compound; symmetry; system; method; remark; result
BuNH2 adsorbed on amorphous SiO2 with 4.1 F per nm²; -; coverage 0.69 per nm², intact; r2SCAN+rVV10; "not checked against measurements; distant slab atoms move, so it may depend on the cell's size; one small patch, and a learned potential made the glass; the surface is metastable, as it has a lower form"; adsorption energy (negative if bound) -0.97 eV
bare Ru(0001) surface; -; "reaction Ru(dmpd)2 → C14H21Ru* + H* (by C-H scission; Ru(dmpd)2 = bis(2,4-dimethylpentadienyl)ruthenium) at a full inhibitor layer of (dimethylamino)trimethylsilane (bound by SiMe3(NMe2) → SiC5H14N* + ½ H2; 1.9 per nm²), surface cell area 1.57 nm², p = 10 Pa"; transition-state theory on optB88-vdW//r2SCAN+rVV10; "not checked against measurements; an unconfirmed saddle; the inhibitors move aside, over an unknown barrier; with estimated vibrations"; "Arrhenius activation energy of the surface reaction starting from the adsorbed state at 250 °C 1.08 eV; decadic logarithm of the rate coefficient in s⁻¹ for reaction out of the adsorbed state at 250 °C 2.0; log10 of the back-reaction rate constant in s⁻¹ at 250 °C 4.9; log10 of the reactive sticking coefficient at 250 °C -12.0"
wurtzite GaN co-doped with Sr (4.17% of cation sites) and Si (4.17% of cation sites); -; stress-free, Ga₄₄Sr₂Si₂N₄₈ SQS supercell, one configuration; HSE06; not checked against measurements; "unit-cell edge length a 3.204 angstrom; lattice constant c 5.208 angstrom"
the aqueous cleavage of the Si-As bond of Si(OH)3-AsH2 (a cluster model of arsenic-doped silicon) by HF; -; 3 further explicit waters, etchant at 1 mol/L, associative path; PBE0-D3(BJ)/SMD//B3LYP-D4; "this method missed its lab check; in ωB97M-V/SMD it lies below a neighboring minimum, so is no barrier from that side"; free energy at 25 °C of the third activated complex (2 hydrogen transfers) with the separated reactants taken as zero 25.6 kJ mol⁻¹
amorphous indium-gallium oxide (1:5 In:Ga); -; "O atom (bonded to 1 In and 2 Ga; 3.37 Å from the defect) at an O vacancy (charge 0; the missing O was bonded to 4 Ga; nearest metals Ga at 1.3 Å, Ga at 1.6 Å, Ga at 2.3 Å, Ga at 2.3 Å and Ga at 3.4 Å)"; HSE06 on r2SCAN geometries; "such values missed their lab check; a learned potential made the glass"; ¹⁷O quadrupolar coupling constant C_Q 7.15 MHz
pristine (0001) facet of hexagonal-phase La₂O₃; -; "O atom (in C2H3O2; bonded to C, and to 2 La of the surface; one of 2 alike) of reacted acetic acid (split into C2H3O2 (on La) and H (on O)), at a coverage of 0.83/nm²"; r2SCAN on r2SCAN+rVV10 geometries; "other products may be lower; a little less sure, as it converged slowly"; "q_Bader(O) with the core hole (hole charge included) -0.74 e; change in adsorbate Bader electron population from the ground state to the core-hole state (overestimates electron transfer) 0.16"
bare W(110) surface; -; "MoOF4 adsorbed on a full inhibitor layer of (dimethylamino)trimethylsilane (bound by SiMe3(NMe2) → SiC5H14N* + ½ H2; 2.0 per nm²), less one molecule per cell,, surface cell area 1.48 nm², p = 10 Pa"; transition-state theory on rev-vdW-DF2//r2SCAN+rVV10; "not checked against measurements; with estimated vibrations"; log10 of the fractional coverage of physisorbed or chemisorbed intact molecules in equilibrium with the gas at 400 °C, not counting reactions 0.0
HF-treated ZnO(101̄0) (wurtzite, bare before treatment, 1.5 molecules adsorbed per nm²); -; in-plane supercell area: 1.34 nm2; HSE06//r2SCAN+rVV10; -; "highest occupied energy level of the slab with respect to vacuum -7.35 eV; LUMO level of the slab relative to vacuum -4.77 eV"
Cl-capped (001) face of silicon with 2×1 periodicity; -; band of the antisymmetric Si-Cl stretch of Cl bonded to Si (2 modes per cell) at the reacting site after the step SiCl2(g) + Cl* → SiCl3* (at a surface Ge atom next to Si), slab model with a cell area of 2.4 nm²; PBEsol; "not checked against measurements; the product may have lower forms"; IR intensity per cell from the dynamic dipole normal to the surface 23 km/mol
polar orthorhombic (Pca21) Hf0.5Zr0.5O2 with Al on 6.25% of the cation sites, Ge on 3.12% of the cation sites and compensating vacancies on 1.56% of the O sites; -; stress-free, one quasi-random Zr15Hf14Al2GeO63 cell, uniform polarization reversal through the tetragonal structure; HSE06 on r2SCAN+rVV10 geometries; the tetragonal structure is distorted; calculated VBM–CBM gap (at the transition state) 5.03 eV
low-density non-crystalline InGaZnO₄ (mass density 5.24 g/cm³); -; "O atom (neighbours Ga at 1.85 Å (which has 4 O), Zn at 1.94 Å (4 O), In at 2.15 Å (4 O); 2.47 Å from the defect) at an O vacancy (charge +2; the missing O was bonded to 1 In, 1 Ga and 1 Zn; nearest metals In at 2.3 Å, Zn at 2.4 Å, Ga at 2.8 Å, In at 3.1 Å and Ga at 3.4 Å)"; r2SCAN with half a core hole; "such values missed their lab check; a learned potential made the glass"; "shift in the O K-edge absorption threshold with respect to the same atom without the defect -0.34 eV; O K-edge XANES centroid shift (same atom, with defect minus without) -0.14 eV"
zinc blende GaN with Mg on 16.7% of the cation sites and Zr on 16.7% of the cation sites; -; stress-free, one quasi-random Ga32Mg8Zr8N48 cell; r2SCAN+rVV10; -; "effective coordination number of Ga 4.0; mean bond length around Ga 1.958 angstrom; effective coordination number of Zr 4.0; mean bond length around Zr 2.061 angstrom; effective coordination number of Mg 4.0; mean bond length around Mg 2.065 angstrom"
hydrogen interstitial (H_i) in a-In-Ga-Zn-O with In:Ga:Zn = 5:1:3; -; Δμ = 0 relative to ½H₂, E_F = CBM, sample 6 with 168 atoms; DD-PBE0; "a learned potential made the glass; not checked against measurements"; "lowest defect formation energy over all sites, charge state +1 -1.08 eV; lowest formation energy over sites at charge -1, considering only hydride configurations at -1 0.72 eV; formation energy E_f at the most favorable site for OH with two neighboring trapped electrons at charge -1 0.01 eV"
ditungsten nitride; I4₁/amd; randomly located nitrogen vacancy defects (V_N), 9% of N sites, equivalent to 3.1 per 100 total lattice sites, no thermal vibrations, isotropic average; r2SCAN + Kubo-Greenwood on PBEsol geometries; not checked against measurements; "electrical resistivity in the T → 0 limit 45.4 micro-ohm cm; ρ_res/c (c = defect concentration) 15 μΩ cm per % of sites"
SiCl2F2 adsorbed on Si-terminated TaSi2(10-12); -; -; detailed balance with unit sticking on optB88-vdW//rev-vdW-DF2; the same calculation in rev-vdW-DF2 missed its lab check on binding energies; "common logarithm of the desorption rate coefficient k_des in s⁻¹ at 200 °C 12.1; common logarithm of the desorption rate coefficient k_des in s⁻¹ at 300 °C 12.7; common logarithm of the desorption rate coefficient k_des in s⁻¹ at 400 °C 13.1"
the reaction C2* → 2 C* on Ni-terminated δ-Ni2Si(100) (axes b < a < c); -; -; optB88-vdW//rev-vdW-DF2; "the same calculation in rev-vdW-DF2 missed its lab check; the surface itself rearranges"; activation energy from the adsorbed reactant 2.26 eV
gaseous Mo(NtBu)F; -; name: (tert-butylimido)fluoromolybdenum; PBE0-D3(BJ)//ωB97X-D3(BJ); not checked against measurements; "first vertical ionization energy 7.85 eV; adiabatic ionisation potential (AIP) 7.48 eV; EA_v 0.80 eV; EA_adiab 0.87 eV; anion VDE 0.88 eV"
nickel monoaluminide; Pm3̄m; step edge parallel to [001] between (110) terraces, stepped (430) surface, 14.2 Å terraces separated by unreconstructed monolayer-high steps, edge termination favored by PBEsol at the middle of the chemical potential range, least coordinated site Al with 8 neighbors, 0.5 Al atoms per period above the bulk-plus-terrace count; RPBE on rescaled PBEsol geometries; the same calculation in r2SCAN+rVV10 missed its lab check; "step formation energy per period at chemical potentials midway between the elemental limits 307 meV; ledge energy per unit length at the centre of the chemical potential window set by the pure elements 105.2 meV/Å; formation energy per step period at the chemical potential of elemental nickel 629 meV; formation energy per step period at the chemical potential of elemental aluminum -15 meV"
Hf(NEtMe)4 adsorbed on bare CoSi2(111), ending in a Si-Co-Si trilayer; -; adsorbed as the whole molecule, 0.91 per square nanometre; rev-vdW-DF2; not checked against measurements; adsorption energy (negative if bound) -3.08 eV
an isolated pair of neutral Ne and Cr atoms; -; lowest electronic state found, spin-unrestricted; scalar-relativistic r2SCAN; -; "⟨S²⟩(R = 1.5 Å) 6.22; ⟨S²⟩(R = 1.6 Å) 12; ⟨S²⟩(R = 1.8 Å) 12; ⟨S²⟩(R = 2 Å) 12; ⟨S²⟩(R = 2.2 Å) 12; ⟨S²⟩(R = 2.4 Å) 12"
gas-phase reaction HN(CH3)2 + SiCl(OSiH3)3 → HCl + Si(OSiH3)3(N(CH3)2); -; "second reactant: a molecular model of a chloride; surface modeled: silica"; ωB97X-D3(BJ); -; "entropy of reaction at 298 K and 1 bar -35.3 J/(mol K); ΣZPE(products) − ΣZPE(reactants) -11.2 kJ mol⁻¹"
the gas-phase reaction N2O → N2 + O; -; -; a collision-limit estimate on ωB97M-V//PBE0-D3(BJ) with Lindemann falloff; "not checked against measurements; the products need a change of spin"; lg(k_upper / s⁻¹) at 300 °C, 100 Pa of N₂ -5.3
gaseous MeNO2; -; name: nitromethane; r2SCAN-D4//ωB97X-D3(BJ); this method's mean absolute error is over its lab check's limit; "first vertical ionization energy 11.17 eV; EA_adiab 0.26 eV"
gaseous BBr3(CO); -; name: tribromo(carbonyl)boron; CCSD(T)//ωB97X-D3(BJ); not checked against measurements; "first vertical ionization energy 10.21 eV; adiabatic ionisation potential (AIP) 9.87 eV; EA_v 0.58 eV; EA_adiab 1.85 eV; anion VDE 2.98 eV"